Calculations on hexagonal silver nickelate (P63/mmc) with r²SCAN+U yield a μ_0M of 0.25 T and a spin polarisation at the Fermi level of 100 %.
With r²SCAN, we obtain for Ba2AgSi (Amm2) a μ_0M of 0.062 T and a spin polarisation at the Fermi level of 16 %.
With r²SCAN, we obtain for Li2CdUSe4 (P2/m) a μ_0M of 0.13 T.
Calculations on La2AgGa (P4/mmm) with r²SCAN yield a μ_0M of 0.036 T and a spin polarisation at the Fermi level of 1 %.
With r²SCAN, we obtain for Ba3MgRhO6 (R-3c) a μ_0M of 0.069 T.
Calculations on La5CuPb3 (P63/mcm) with r²SCAN yield a μ_0M of 0.075 T and a spin polarisation at the Fermi level of 64 %.
With r²SCAN+U, we obtain for NiNpMoO6 (P-31c) a μ_0M of 0.11 T.
With r²SCAN, we obtain for MnPt4Cu4 (I4/mmm) a μ_0M of 0.44 T and a spin polarisation at the Fermi level of -5 %.